DFT results

| Compound | System | Method | Remark | Result |
|---|---|---|---|---|
| amorphous SiO2 with 4.1 OH per nm² | band of the bend of OH bonded to Mo and Si (one mode per cell) at the reacting site before the step O-H* + O-MoCl4* → (O)2MoCl3* + HCl (earlier: MoCl5 binds at O-H and loses Cl as HCl), 1.5 nm² cell | r²SCAN+rVV10 | such values missed their lab check in r2SCAN+rVV10; one small patch, and a learned potential made the glass | wave number (harmonic) 1229 cm⁻¹ |
| a-InGaZnO4 (cooling rate 3 K/ps) | Ga atom (bonded to 4 O at 1.81 to 1.88 Å) (the higher in coupling of 2 such), quenched sample no. 5, free of defects | r2SCAN | such values missed their lab check; a learned potential made the glass | ⁷¹Ga quadrupolar coupling constant C_Q 18.6 MHz; EFG asymmetry parameter η 0.23 |